When Br3 In1 K1 [No. 146] is calculated with WC, the hole mass (harmonic mean over directions) is 1.071 m_e.
When F2 O2 Pd1 [No. 2] is calculated with rev-vdW-DF2, the hole mass (harmonic mean over directions) is 3.575 m_e.
When S4 Sn1 Te1 [No. 10] is calculated with rev-vdW-DF2 (remark: doubtful), the hole mass (harmonic mean over directions) is 0.516 m_e.
We ran GLLB-SC on Sr2AlNbO6 [Fm-3m] (+3.6% uniaxial strain along [111]) (remark: doubtful: the result may have an error that comes from the set-up or the analysis) and found that its hole mass (harmonic mean over directions) is 1.589 m_e.
We ran r²SCAN+D3(BJ) on C₇H₅Br₂NO₂ [No. 2] (+3% uniaxial deformation along [001]) and found that its hole mass (harmonic mean over directions) is 2.988 m_e.
When rock-salt CaS [No. 225] is calculated with LDA, the hole mass (harmonic mean over directions) is 0.473 m_e.
We ran PBEsol+D3 on As7 Bi1 O12 [No. 1] (remark: doubtful) and found that its hole mass (harmonic mean over directions) is 2.382 m_e.
When Cu1 Ga1 O1 S1 [No. 14] is calculated with r2SCAN (remark: doubtful), the hole mass (harmonic mean over directions) is 0.696 m_e.